Calculated properties

Within HSE06+D3(BJ), selenium at the sulfur position (site 4 of 10) in NbZr2Hf2S10 [P3m1, trigonal] (site fraction 1/30) is found to have a density of states within about 0.4 eV of the Fermi level of 0.154 states/eV per atom.

Within GGA-PBEsol, Pt2Ni6La4SiGe7 [I-42m, tetragonal] is found to have a density of states within about 0.4 eV of the Fermi level of 0.599 states/eV per atom and an energy of mixing from La2Ni3PtGe4 and La2Ni3PtSi4 in the P-4m2 structure of 2.736 meV/atom.

Within GGA-PBEsol, the neutral carbon interstitial in Ga3Se4 [P-43m, cubic] (28-site supercell) is found to have a density of states within about 0.4 eV of the Fermi level of 0.258 states/eV per atom.

Au4Si [C2221, orthorhombic] was studied in r²SCAN, where its density of states within about 0.4 eV of the Fermi level equals 0.138 states/eV per atom.

Mg substituting for Pt (next to 2 Cu and 10 Pt) in Pt7Cu [Fm-3m] (1 in 28) was studied in HISS, where its density of states within about 0.4 eV of the Fermi level equals 0.679 states/eV per atom.

Within rVV10, Cu substituting for Ni in Sc2RuNi [P4/mmm] (1 in 8) is found to have a density of states within about 0.4 eV of the Fermi level of 0.479 states/eV per atom.

A neutral Y vacancy in YSc2ZrSb2 [I4mm] (30-atom cell) was studied in GGA-PBEsol, where its density of states within about 0.4 eV of the Fermi level equals 1.101 states/eV per atom.

Within MS1, Pd2Pt2WMo [Pmm2, orthorhombic] is found to have a density of states within about 0.4 eV of the Fermi level of 0.543 states/eV per atom.

Within vdW-DF3-opt2, Mo6CaS8 [R-3, rhombohedral] is found to have a density of states within about 0.4 eV of the Fermi level of 0.541 states/eV per atom.

Within AM05, InAlW2O8 [C2/c, monoclinic] is found to have a density of states within about 0.4 eV of the Fermi level of 0.415 states/eV per atom.

RhMg2Ca [Cmcm, orthorhombic] was studied in GGA-PBEsol, where its density of states within about 0.4 eV of the Fermi level equals 0.476 states/eV per atom.

Within vdW-DF-cx, Au8Pt4Ca [C2/m, monoclinic] is found to have a density of states within about 0.4 eV of the Fermi level of 0.477 states/eV per atom.

A neutral carbon-site vacancy (next to 3 Si) in Sn2Si4C3Ge3 [P1, triclinic] (24-site supercell) was studied in HSE, where its density of states within about 0.4 eV of the Fermi level equals 0.146 states/eV per atom.

Ag substituting for Pd in SrPdPO5 [C2/c] (1 in 4) was studied in r²SCAN (remark: doubtful: a missing or small moment may come from starting with too little spin, or none), where its density of states within about 0.4 eV of the Fermi level equals 0.255 states/eV per atom.

Zinc at the silicon position (3-fold site) in Yb3Si5 [P31m, trigonal] (site fraction 1/15) was studied in GGA-PBEsol, where its density of states within about 0.4 eV of the Fermi level equals 3.216 states/eV per atom.

Within HSE, thallium at the mercury position in HgCu2GeSe2Te2 [C2, monoclinic] (site fraction 1/4) is found to have a density of states within about 0.4 eV of the Fermi level of 0.069 states/eV per atom.

The neutral oxygen interstitial in WGeSi [I4mm, tetragonal] (36-site supercell) was studied in GGA-PBEsol (remark: doubtful: it relaxed to a cell whose proportions differ from the given one's by over 8%), where its density of states within about 0.4 eV of the Fermi level equals 0.225 states/eV per atom.

A neutral gallium-on-iridium antisite defect in GaIrCaBa [R3m, rhombohedral] (28-site supercell) was studied in GGA-PBEsol, where its density of states within about 0.4 eV of the Fermi level equals 0.784 states/eV per atom.

Bismuth at the tantalum position in TaZrHfS6 [P3m1, trigonal] (site fraction 1/4) was studied in r2SCAN+rVV10, where its density of states within about 0.4 eV of the Fermi level equals 0.194 states/eV per atom.

Ti6FeCo3Zn2 [I4mm] was studied in GGA-PBEsol, where its density of states within about 0.4 eV of the Fermi level equals 0.961 states/eV per atom, its spin polarisation near the Fermi level equals 8.08 % and its largest spin moment on one atom equals 0.757 μB.

Within r²SCAN, indium at the tin position in Sn2PdZr6 [P31m, trigonal] (site fraction 1/6) is found to have a density of states within about 0.4 eV of the Fermi level of 0.909 states/eV per atom.

A neutral gallium-on-rhodium antisite defect in Ga3RhLa [I4mm, tetragonal] (25-site supercell) was studied in SCAN+rVV10, where its density of states within about 0.4 eV of the Fermi level equals 0.468 states/eV per atom.

Sb substituting for Si (next to 6 Ni, 1 Ru and 6 Si) in RuNi3Si4 [R3] (1 in 16) was studied in r2SCAN+SOC, where its density of states within about 0.4 eV of the Fermi level equals 0.295 states/eV per atom.

FeIn15Pt8 [F-43m, cubic] was studied in GGA-PBEsol, where its density of states within about 0.4 eV of the Fermi level equals 0.481 states/eV per atom, its spin polarisation near the Fermi level equals -20.00 % and its largest spin moment on one atom equals 3.121 μB.